{"formula": "Hf2Co12P7", "sg": "P-6", "case": "(0001) surface, ending in HfCo6P3 over HfCo6P4", "xc": "DFT-r2SCAN", "work function [eV]": 4.5}
{"formula": "zircon-type ZrSiO4", "case": "complex of a La atom occupying a Zr lattice site and an Al atom occupying a Si lattice site", "xc": "DFT-r2SCAN", "lowest energy found relative to the nearest pair (charge -2, 4.68 Å apart) [eV]": -0.27}